DFT results

We ran r2SCAN+rVV10 on H-adsorbed β-Ga2O3(010) (rearranged, initially bare, 2.9 atoms/nm²) (1.37 nm² cell) (remark: a rebuilt layer, which a real surface needn't reach) and found that its mean Bader charge before the modification (surface O bonded to 1 H of the added atoms) is -1.30 e, its mean Bader charge after the modification (surface O bonded to 1 H of the added atoms) is -1.27 e, its mean length of the intact back bonds to Ga before the modification (surface O bonded to 1 H of the added atoms) is 1.889 Å and its mean length of the intact back bonds to Ga after the modification (surface O bonded to 1 H of the added atoms) is 1.899 Å.
We ran ωB97M-V//ωB97X-D3(BJ) on the gas-phase dissociation [(CuCl)2]⁻ (rearranged) → CuCl⁻ + CuCl (remark: not checked against measurements) and found that its dissociation energy at 0 K is 2.48 eV.
When decomposition of adsorbed CH3C(CH2)(CH3)NH2 to adsorbed CH3C(CH2)CH3 and adsorbed NH2 on the Cu(111) surface is calculated with optB88-vdW//rev-vdW-DF2 (remark: the same calculation in rev-vdW-DF2 missed its lab check), the activation barrier from the adsorbed reactant is 1.07 eV.
We ran r2SCAN (VASP) on P on Ru's site at the intrinsic stacking fault on (111) in Ru [Fm-3m] and found that its Bader charge of P (on the site nearest the fault plane) is -0.3 e, its shortest P-Ru distance (on the site nearest the fault plane) is 2.639 Å, its displacement of P off its site (on the site nearest the fault plane) is 0.03 Å, its Bader charge of P (far from the fault) is -0.4 e, its shortest P-Ru distance (far from the fault) is 2.697 Å and its displacement of P off its site (far from the fault) is 0.00 Å.
We ran DFT (PBEsol) on randomly placed Ge atoms on Si sites in CoSi [P213] (6.2 per 100 lattice sites, or 12% of the Si sites) and found that its shortest distance from Ge to the nearest Ge is 2.75 Å, its shortest distance from Ge to the nearest Si is 2.71 Å, its shortest distance from Ge to the nearest Co is 2.31 Å, its shortest distance from Si to the nearest Si is 2.68 Å, its shortest distance from Si to the nearest Co is 2.26 Å and its shortest distance from Co to the nearest Co is 2.65 Å.
When S on Si's site next to interstitial H in diamond cubic Si [Fd-3m] (net spin 0 μB at charge +1 and 1 μB at charge 0) is calculated with DD-r2SCAN (remark: depends on the cell's size; from an extrapolated curve; such barriers missed their lab check, and real ones can be far lower), the classical capture barrier from the configuration-coordinate curves (electron capture at charge +1) is 0.07 eV.
When amorphous In-Sn oxide (In:Sn = 9:1) is calculated with DFT (r2SCAN) (remark: a learned potential made the glass; not checked against measurements; sensitive to soft modes), the ionic part of the static dielectric constant is 13.4.
We ran r2SCAN+rVV10 on HBr on the bare In0.5Ga0.5As(110) surface (coverage 0.69 per nm², reacted: split into Br (on In) and H (on As), 1 Br-H bond opened) (remark: this method missed its lab check; the alloy is an ordered stand-in; other products may be lower) and found that its reactive adsorption energy from the gas (negative if exothermic) is -1.37 eV.
We ran ωB97M-V//ωB97X-D3(BJ) on the appearance of Cl⁺ from gaseous OsOCl3 under electron impact (co-products: OsOCl2 + 2 e⁻) (remark: not checked against measurements) and found that its thermochemical threshold energy at 0 K is 15.46 eV.
When the reaction MoCl5 → MoCl4* + Cl* at a full inhibitor layer of butyl(dimethylamino)dimethylsilane (bound by SiMe2(nBu)(NMe2) → SiC8H20N* + ½ H2; 2.0 per nm²), less one molecule per cell, on bare Mo(110) slab (1.54 nm² cell, gas at 10 Pa) is calculated with transition-state theory on rev-vdW-DF2//r2SCAN+rVV10 (remark: not checked against measurements; from a constrained structure, not a true saddle; its electronic state is in doubt; with estimated vibrations), the log10 of the rate constant of the reaction from the adsorbed state in s⁻¹ (400 °C) is 12.3.
When S substituting for Al at the Σ9 (221)[1-10] symmetric tilt grain boundary in CsCl-type NiAl (one solute atom per 0.74 nm²) is calculated with RPBE (remark: not checked against measurements), the segregation energy from a substitutional site in bulk NiAl (negative if bound) (most stable site) is -1.36 eV.
We ran DD-r2SCAN + one-dimensional multiphonon theory with HSE06 coupling on a Si_i center in 4H-SiC (net spin 0 μB at charge +4 and 1 μB at charge +3, in a metastable form at charge +3) (remark: one charge is never the lowest (negative U); an unsure charge correction; from an extrapolated curve; other routes probably dominate; such values missed their lab check badly, and real capture can be far faster) and found that its direct multiphonon capture cross-section at 300 K (electron capture at charge +4) is 8.3e-20 cm².
When a Si_Re center in Re [P6_3/mmc, hexagonal] is calculated with PBEsol on r2SCAN geometries (remark: not checked against measurements), the solution energy (against bulk Si) is -0.10 eV.
When gaseous BMeF (name: fluoro(methyl)boron) is calculated with ωB97M-V//ωB97X-D3(BJ), the adiabatic ionization energy is 6.77 eV.
When BH3(ads) → BH2(ads) + H(ads) on the Rh(211) surface is calculated with rev-vdW-DF2 (remark: not checked against measurements), the reaction energy (each species adsorbed separately) is -0.42 eV.
When the elementary step cyclo[CH(O)CH2CH2CHCHCH2CH2CH]* → 1,5-COD* + O* over Ir(211) (cod: 1,5-cyclooctadiene) is calculated with rev-vdW-DF2 (remark: this method missed its lab check), the activation barrier from the adsorbed reactant is 1.00 eV.
We ran DFT (r2SCAN) on a Ga atom (neighbours O at 1.86, 1.87, 1.90, 2.00 and 2.12 Å; nearest metal In at 3.05 Å) in amorphous indium gallium zinc oxide with an atomic ratio of In:Ga:Zn = 10:1:1 (defect-free, quenched sample 1) (remark: not checked against measurements; a learned potential made the glass) and found that its initial-state Ga 1s binding-energy shift (relative to its element's mean in the defect-free film) is -0.01 eV.
We ran PBEsol + Boltzmann transport with a constant mean free path on NbVP [Pnma, orthorhombic] (r2SCAN structure, axes b < a < c) (remark: the same calculation in r2SCAN missed its lab check) and found that its ordinary weak-field Hall coefficient at 295 K (negative if electron-like) (field along a) is -2.87 ×10⁻¹⁰ m³/C, its ordinary weak-field Hall coefficient at 295 K (negative if electron-like) (field along b) is -1.10 ×10⁻¹⁰ m³/C, its ordinary weak-field Hall coefficient at 295 K (negative if electron-like) (field along c) is -1.36 ×10⁻¹⁰ m³/C and its ordinary weak-field Hall coefficient at 295 K (negative if electron-like) (averaged over directions) is -1.78 ×10⁻¹⁰ m³/C.
When the reaction Al(N(CH3)2)3I* → Al(N(CH3)2)2I* + N(CH3)2* on Al-terminated Al3Ti(110) is calculated with harmonic transition-state theory on RPBE//rev-vdW-DF2, the log10 of the forward rate constant in s⁻¹ (200 °C) is 9.1, the log10 of the forward rate constant in s⁻¹ (300 °C) is 9.8, the log10 of the forward rate constant in s⁻¹ (400 °C) is 10.3 and the log10 of the backward rate constant in s⁻¹ (300 °C, per site at unit coverages) is -1.3.
We ran a collision-limit estimate on CCSD(T)//PBE0-D3(BJ) with Lindemann falloff on the gas-phase reaction AlH(CH3)Br → AlH(CH3) + Br (remark: not checked against measurements) and found that its log10 of an upper bound on the rate constant in s⁻¹ (300 °C, in 100 Pa of N2) is -23.6.
When an In atom (with a share of the trapped electrons; neighbours O at 2.10, 2.13 and 2.14 Å; nearest metal In at 2.79 Å; 2.74 Å from the defect) at interstitial H (charge -1; as a hydroxyl; nearest metals Zn at 2.4 Å, Ga at 2.5 Å, Ga at 2.5 Å, In at 2.7 Å and Zn at 3.2 Å) in amorphous InGaZnO4 is calculated with HSE06 on r2SCAN geometries (remark: such values missed their lab check, which had only other elements; a learned potential made the glass; metals trap two of the electrons, and in HSE06 such forms are almost never as stable as charge +1; includes a lasting rearrangement of the glass; the sign means little, as η is near 1), the quadrupole coupling C_Q of ¹¹⁵In is -229 MHz and the field-gradient asymmetry η is 0.86.
We ran r2SCAN on r2SCAN+rVV10 geometries on one Ar atom in non-crystalline HfSiO4 (remark: not checked against measurements; a learned potential made the glass) and found that its solution energy at the lowest site (from the free gas, negative if bound, median over 5 cells) is 0.01 eV.
We ran hybrid DFT (HSE06) on an extra H atom at the dangling bond of a Si atom bound to three C atoms in the vicinity of the Al2O3/4H-SiC(0001) interface (0.9 Å into the 4H-SiC from interface 1, the Si face, (0001), of 4H-SiC against Al2O3) (remark: one site in one model; a lower structure may be missing; this method missed its lab check) and found that its passivation reaction energy (negative if exothermic) exchanging atoms with H2 molecules (Fermi level at mid-gap of 4H-SiC) is -1.39 eV.
When a free pair of neutral titanium and rhodium atoms (lowest electronic state found, relative to the separate atoms) is calculated with scalar-relativistic LDA (remark: not checked against measurements), the interaction energy (0.6 Å apart) is 943.5 eV, the interaction energy (0.7 Å apart) is 524.4 eV, the interaction energy (0.8 Å apart) is 293.4 eV, the interaction energy (0.9 Å apart) is 168.3 eV, the interaction energy (1 Å apart) is 97.68 eV and the interaction energy (1.1 Å apart) is 55.79 eV.